| Compound | Space group | System | Theory | Remark | Result |
|---|---|---|---|---|---|
| Nb3AlC2 | P63/mmc | neutral Nb vacancy (3-fold site), 48-atom cell, from the pure elements | PW91 | doubtful: it includes the strain energy of another functional's geometry | ΔEf 3.7 eV |
| beta-carborundum | - | (110) surface, H-passivated thin film, t = 10.8 Å | HSE06@PBE | - | electron affinity 2.9 eV |
| Cs₂BrI | P4/mmm, tetragonal | (110) surface, 9.3 Å thin film | HSE06@PBE | - | valence band maximum below the vacuum level 5.8 eV |
| hafnium titanium nitride HfTi₂N₃ | I4/mmm, tetragonal | (110) surface, 8.7 Å thin film | PBE | doubtful: it includes the strain energy of another functional's geometry | surface energy γ 1.3 J/m2 |